Computed values

amorphous phase of In-Ga-Zn-O with 1:1:4 cation stoichiometry, Ga atom (bonded to 4 O; 3.60 Å from the defect) at an O vacancy (charge 0; the missing O was bonded to 2 In and 2 Zn; nearest metals In at 1.5 Å, Zn at 1.8 Å, Zn at 2.2 Å, Ga at 3.0 Å and In at 3.1 Å) by r2SCAN meta-GGA (remark: not checked against measurements; a learned potential made the glass; with the core hole its sign may differ) => initial-state Ga 1s binding-energy shift (relative to its element's mean in the defect-free film) 0.11 eV, initial-state Ga 1s binding-energy shift (relative to the same atom without the defect) -0.07 eV
amorphous phase of In-Ga-Zn-O with 2:1:1 cation stoichiometry, Ga atom (with a share of the trapped electrons; neighbours O at 1.88, 1.91 and 2.06 Å; nearest metal In at 2.65 Å; 1.59 Å from the defect) at an O vacancy with one H 2.9 Å away (charge -1; as H on metal; the missing O was bonded to 2 In, 1 Ga and 1 Zn; the metals nearest to the vacant site are Ga at 1.6 Å, In at 1.9 Å, Zn at 2.3 Å, In at 2.3 Å and Zn at 3.0 Å) by LAK on r²SCAN geometries (remark: such values missed their lab check; a learned potential made the glass; it may ionize in a larger cell; metals trap two of the electrons, and in HSE06 such forms are almost never as stable as charge +1; the sign means little, as η is near 1) => quadrupole coupling C_Q of ⁷¹Ga -17.4 MHz, field-gradient asymmetry η 0.97
amorphous oxide of Ga and Zn in the atomic ratio 1:1, Zn atom (bonded to 5 O; to 4 O without the defect; 2.44 Å from the defect) at interstitial H (charge +1; as a hydroxyl; nearest metals Ga at 2.4 Å, Zn at 2.4 Å, Ga at 3.0 Å, Zn at 3.1 Å and Zn at 3.5 Å) by r2SCAN meta-GGA (remark: not checked against measurements; a learned potential made the glass; without the cell's charged background, about 0.2 eV higher per unit of positive charge; with the core hole its sign may differ) => initial-state Zn 1s binding-energy shift (relative to its element's mean in the defect-free film) -0.23 eV, initial-state Zn 1s binding-energy shift (relative to the same atom without the defect) 0.00 eV
bare a-Al2O3, C atom (bonded to O and 2 C) of intact adsorbed acetylacetone (enol), areal coverage of 0.90 per square nanometer by PBEsol ΔSCF on r²SCAN+rVV10 geometries (remark: one small patch, and a learned potential made the glass; at best metastable, as a reacted form is lower) => core-level C 1s binding energy (from the vacuum level of the adsorbate-free surface, calibrated to one measured line) 292.20 eV
amorphous phase of In-Ga-Zn-O with 1:3:6 cation stoichiometry, In atom (bonded to 5 O at 2.06 to 2.18 Å), non-defective cell, melt-quench realization 7 by HSE06 on r²SCAN geometries (remark: such values missed their lab check, which had only other elements; a learned potential made the glass; the sign means little, as η is near 1) => quadrupole coupling C_Q of ¹¹⁵In -88 MHz
gas-phase dissociative ionization e⁻ + Ti(OMe)3(OSiMe3) → Ti(OMe)2(OSiMe3) + OCH3⁺ (rearranged) + 2 e⁻ by PBE0-D3(BJ)//ωB97X-D3(BJ) (remark: not checked against measurements) => thermochemical threshold energy at 0 K 11.25 eV
Ga2O3 with an amorphous structure, Ga atom (bonded to 5 O; 3.06 Å from the defect) at an O vacancy holding one H (charge -1; as H on metal; the missing O was bonded to 3 Ga; nearest metals Ga at 1.9 Å, Ga at 1.9 Å, Ga at 2.0 Å, Ga at 2.6 Å and Ga at 3.2 Å) by r2SCAN meta-GGA (remark: not checked against measurements; a learned potential made the glass; metals trap two of the electrons; without the cell's charged background, about 0.2 eV higher per unit of positive charge; with the core hole its sign may differ) => initial-state Ga 1s binding-energy shift (relative to its element's mean in the defect-free film) -0.05 eV, initial-state Ga 1s binding-energy shift (relative to the same atom without the defect) -0.13 eV
amorphous oxide of Ga and Zn in the atomic ratio 1:2, O atom (bonded to 2 Ga and 2 Zn; 3.25 Å from the defect) at an O vacancy (charge +2; the missing O was bonded to 1 Ga and 3 Zn; nearest metals Ga at 1.8 Å, Zn at 2.2 Å, Zn at 2.3 Å, Zn at 2.3 Å and Zn at 3.1 Å) by r2SCAN meta-GGA (remark: such values missed their lab check; a learned potential made the glass) => quadrupole coupling C_Q of ¹⁷O -2.75 MHz, field-gradient asymmetry η 0.34
amorphous Al2O3/amorphous InGa3Zn2O8 heterostructure, Ga atom (bonded to 5 O at 1.85 to 2.29 Å; bonded to the added O; 1.4 Å into the amorphous InGa3Zn2O8 from the interface) at interstitial O (charge -2; 0.8 Å into the amorphous InGa3Zn2O8 from the interface) in a stack by PBEsol ΔSCF on HSE06 geometries (remark: atoms' shifts narrowly missed their lab check; one small model of the interface; includes a wider rearrangement of the stack; atoms move off their sites) => core-level Ga 2p binding-energy shift (relative to the mean line inside the amorphous InGa3Zn2O8 without the defect) -0.60 eV, initial-state part of the Ga 2p shift (relative to the mean line inside the amorphous InGa3Zn2O8 without the defect) -0.67 eV, final-state (screening) part of the Ga 2p shift (relative to the mean line inside the amorphous InGa3Zn2O8 without the defect) 0.07 eV
Al–N bond cleavage in Al(OH)2(H2O)-NHAl(OH)2(H2O) (a cluster model of AlN) by HF2⁻ in aqueous solution, 3 extra explicit H2O, [etchant] = 1 M, incoming ligand coordinates to the metal first by ωB97M-V/C-PCM//B3LYP-D4 (remark: this method missed its lab check; includes the metal's uptake of water; the metal may hold too few waters; forms with a further bridge, which can be much lower, were left out) => Gibbs energy of the product complex relative to the separated reactants (25 °C) -126.3 kJ/mol
amorphous InGaZnO4 slab bearing 6.9 OH per square nanometer of surface, band of the bend of OH bonded to Ga (one mode per cell) at the reacting site after the step O-SnMe3* + H2O → O-SnMe2(OH)* + CH4 (earlier: SnMe4 binds at O-H and loses Me as CH4), cell covering 1.2 square nanometres by DFT (PBEsol) (remark: not checked against measurements; one small patch, and a learned potential made the glass; another conformer than in r2SCAN+rVV10; the product may have lower forms) => infrared intensity (per cell, field normal to the surface) 2.8 km/mol
Ge(110) with a monolayer of H (one on each outermost Ge atom), etch step (*Ge)(*GeH)2Ge• + PF5(g) → (*Ge)(*GeH)2GeF + PF4(g) (the dangling bond taking F from PF5), computational cell spanning 1.36 nm² in the surface plane by r²SCAN+rVV10 (remark: so low a frequency is only rough) => lower bound on the transition state's imaginary frequency 125 cm-1
interstitial Ir in amorphous Ga2O3, defect charge +1, EF at mid-gap, mean over cells (lowest-energy site in each) by r2SCAN meta-GGA (remark: not checked against measurements; a learned potential made the glass) => solution energy (against bulk Ir) 1.60 eV, solution energy (against a free Ir atom) -5.50 eV
ordered AlSb0.125As0.875 (F-43m), Ir_Al, ordered alloy, 16e, local environment 3As+1Sb, average bond 2.49 Å by HSE06 hybrid DFT => emission width at 300 K (electron capture at charge +1) 0.26 eV
Al2O3/Ge(001) interface with a nearby oxygen vacancy, interface 1: Al2O3/top Ge(001) face, depth into amorphous Al2O3: 0.4 Å, site coordination: 1 Al + 2 Ge by HSE06 hybrid DFT (remark: one site in one model; a metastable level; includes a wider rearrangement of the stack; the carrier is trapped on other atoms nearby; its rebonding leaves an atom further out short of a bond; this method missed its lab check) => vertical level above valence band of Ge (charge -1 to -2) 0.78 eV, relaxation energy after the vertical transition (charge -1 to -2) 0.19 eV, vertical level above valence band of Ge (charge -2 to -1) 0.42 eV, relaxation energy after the vertical transition (charge -2 to -1) 0.17 eV, mass-weighted displacement ΔQ between the charge states (-1/-2) 2.7 amu^½ Å
gaseous Y(NH2)(NEtMe)2, name: amidobis(ethylmethylamido)yttrium by ωB97M-V without VV10//ωB97X-D3(BJ) (remark: not checked against measurements) => mean static electronic polarizability 21.9 Å³